{"compound": "InMnF₃", "space_group": "No. 40", "method": "hybrid DFT (HSE06)", "remark": "not the ground state", "max. atomic spin moment ms [Bohr magnetons]": 4.284}
{"compound": "Ru₂BiO₆(112̄0)", "space_group": "No. 162", "system": "10.4 Å thin film", "method": "DFT (r2SCAN)", "E_surf [J/m^2]": 1.17}